[the Boltzmann equation for a metal (on r²SCAN's electron-phonon coupling, with PBEsol's spin-orbit correction)] Ta2Ga3Al3 [P-4m2]: mean free path of electrons at 300 K in r2SCAN, with any correction for spin-orbit coupling = 24.1 nm, phonon-limited resistivity at 300 K = 37.09 μΩ cm, resistivity at 300 K of a square wire 8 nm wide in r2SCAN, with any correction for spin-orbit coupling = 134.4 μΩ cm, Drude lifetime of the electrons at 300 K in r2SCAN, with any correction for spin-orbit coupling = 48.4 fs, ratio of the highest to the lowest resistivity by direction in r2SCAN, with any correction for spin-orbit coupling = 1.55, phonon-limited resistivity at 300 K along the best direction in r2SCAN, with any correction for spin-orbit coupling = 32.71 μΩ cm
[phonons alone in r²SCAN, at 300 K] Zr2InC MAX phase [P6_3/mmc]: mean free path of electrons at 300 K in r2SCAN, with any correction for spin-orbit coupling = 14.3 nm, phonon-limited resistivity at 300 K in r2SCAN, with any correction for spin-orbit coupling = 15.62 μΩ cm
[phonons alone in r²SCAN, at 300 K] YB [R-3m]: mean free path of electrons at 300 K in r2SCAN, with any correction for spin-orbit coupling = 3.1 nm, phonon-limited resistivity at 300 K in r2SCAN, with any correction for spin-orbit coupling = 42.71 μΩ cm
[phonons alone in r²SCAN, at 300 K] body-centered tetragonal In: mean free path of electrons at 300 K in r2SCAN, with any correction for spin-orbit coupling = 7.7 nm, phonon-limited resistivity at 300 K = 10.13 μΩ cm [measured: resistivity = 8.37 μΩ cm (face-centered tetragonal, 273 K)]
[the Boltzmann equation for a metal (on r²SCAN's electron-phonon coupling, with PBEsol's spin-orbit correction)] Sn2Se3 [P-3m1]: mean free path of electrons at 300 K in r2SCAN, with any correction for spin-orbit coupling = 3.8 nm, phonon-limited resistivity at 300 K = 125.86 μΩ cm, resistivity at 300 K of a square wire 8 nm wide in r2SCAN, with any correction for spin-orbit coupling = 141.2 μΩ cm, Drude lifetime of the electrons at 300 K in r2SCAN, with any correction for spin-orbit coupling = 6.0 fs, ratio of the highest to the lowest resistivity by direction in r2SCAN, with any correction for spin-orbit coupling = 1.77, phonon-limited resistivity at 300 K along the best direction in r2SCAN, with any correction for spin-orbit coupling = 107.65 μΩ cm
[phonons alone in r²SCAN, at 300 K] Y4ZrN5 [I4/m]: mean free path of electrons at 300 K in r2SCAN, with any correction for spin-orbit coupling = 10.8 nm, phonon-limited resistivity at 300 K = 23.08 μΩ cm
[phonons alone in r²SCAN, at 300 K] Heusler ScCu2Al: mean free path of electrons at 300 K in r2SCAN, with any correction for spin-orbit coupling = 10.2 nm, phonon-limited resistivity at 300 K in r2SCAN, with any correction for spin-orbit coupling = 13.55 μΩ cm
[phonons alone in r²SCAN, at 300 K] TiNbB2 [Amm2]: mean free path of electrons at 300 K in r2SCAN, with any correction for spin-orbit coupling = 8.9 nm, phonon-limited resistivity at 300 K = 13.52 μΩ cm
[phonons alone in r²SCAN, at 300 K] Zr3NbC [C2/m]: mean free path of electrons at 300 K in r2SCAN, with any correction for spin-orbit coupling = 2.9 nm, phonon-limited resistivity at 300 K = 90.05 μΩ cm
[the Boltzmann equation for a metal (on r²SCAN's electron-phonon coupling, with PBEsol's spin-orbit correction)] TiAl3-type TaNi3: mean free path of electrons at 300 K in r2SCAN, with any correction for spin-orbit coupling = 14.3 nm, phonon-limited resistivity at 300 K = 9.87 μΩ cm, resistivity at 300 K of a square wire 8 nm wide in r2SCAN, with any correction for spin-orbit coupling = 19.8 μΩ cm, Drude lifetime of the electrons at 300 K in r2SCAN, with any correction for spin-orbit coupling = 26.8 fs, ratio of the highest to the lowest resistivity by direction in r2SCAN, with any correction for spin-orbit coupling = 1.33, phonon-limited resistivity at 300 K along the best direction in r2SCAN, with any correction for spin-orbit coupling = 9.05 μΩ cm
[phonons alone in r²SCAN, at 300 K] V7Pd [I4/mmm]: mean free path of electrons at 300 K in r2SCAN, with any correction for spin-orbit coupling = 4.2 nm, phonon-limited resistivity at 300 K = 25.57 μΩ cm
[the Boltzmann equation for a metal (on r²SCAN's electron-phonon coupling, with PBEsol's spin-orbit correction)] Ta8W [I4/mmm]: mean free path of electrons at 300 K in r2SCAN, with any correction for spin-orbit coupling = 3.5 nm, phonon-limited resistivity at 300 K in r2SCAN, with any correction for spin-orbit coupling = 19.60 μΩ cm, resistivity at 300 K of a square wire 8 nm wide in r2SCAN, with any correction for spin-orbit coupling = 18.8 μΩ cm, Drude lifetime of the electrons at 300 K in r2SCAN, with any correction for spin-orbit coupling = 5.7 fs, ratio of the highest to the lowest resistivity by direction = 1.74, phonon-limited resistivity at 300 K along the best direction = 14.03 μΩ cm
[phonons alone in r²SCAN, at 300 K] Zr2ZnC [Cmcm]: mean free path of electrons at 300 K in r2SCAN, with any correction for spin-orbit coupling = 6.5 nm, phonon-limited resistivity at 300 K in r2SCAN, with any correction for spin-orbit coupling = 33.12 μΩ cm
[the Boltzmann equation for a metal (on r²SCAN's electron-phonon coupling, with PBEsol's spin-orbit correction)] Ti2Re [P-3m1]: mean free path of electrons at 300 K in r2SCAN, with any correction for spin-orbit coupling = 5.4 nm, phonon-limited resistivity at 300 K = 23.77 μΩ cm, resistivity at 300 K of a square wire 8 nm wide in r2SCAN, with any correction for spin-orbit coupling = 20.0 μΩ cm, Drude lifetime of the electrons at 300 K in r2SCAN, with any correction for spin-orbit coupling = 11.2 fs, ratio of the highest to the lowest resistivity by direction in r2SCAN, with any correction for spin-orbit coupling = 2.40, phonon-limited resistivity at 300 K along the best direction in r2SCAN, with any correction for spin-orbit coupling = 14.52 μΩ cm
[the Boltzmann equation for a metal (on r²SCAN's electron-phonon coupling, with PBEsol's spin-orbit correction)] ZrCuSn [Pnma]: mean free path of electrons at 300 K in r2SCAN, with any correction for spin-orbit coupling = 7.0 nm, phonon-limited resistivity at 300 K in r2SCAN, with any correction for spin-orbit coupling = 32.58 μΩ cm, resistivity at 300 K of a square wire 8 nm wide in r2SCAN, with any correction for spin-orbit coupling = 32.5 μΩ cm, Drude lifetime of the electrons at 300 K in r2SCAN, with any correction for spin-orbit coupling = 14.9 fs, ratio of the highest to the lowest resistivity by direction = 2.13, phonon-limited resistivity at 300 K along the best direction = 21.25 μΩ cm
[the Boltzmann equation for a metal (on r²SCAN's electron-phonon coupling, with PBEsol's spin-orbit correction)] Zr6NiBi2 [P-62m]: mean free path of electrons at 300 K in r2SCAN, with any correction for spin-orbit coupling = 3.4 nm, phonon-limited resistivity at 300 K in r2SCAN, with any correction for spin-orbit coupling = 61.25 μΩ cm, resistivity at 300 K of a square wire 8 nm wide in r2SCAN, with any correction for spin-orbit coupling = 30.8 μΩ cm, Drude lifetime of the electrons at 300 K in r2SCAN, with any correction for spin-orbit coupling = 8.7 fs, ratio of the highest to the lowest resistivity by direction = 6.59, phonon-limited resistivity at 300 K along the best direction = 26.61 μΩ cm